DFT results

Sc2IrRhPt2Zn2 in #115 was studied in OFR2 (remark: doubtful: it includes the strain energy of another functional's geometry), where its mixing enthalpy with respect to F-43m ScRhPtZn and F-43m ScIrPtZn equals -0.548 meV atom⁻¹.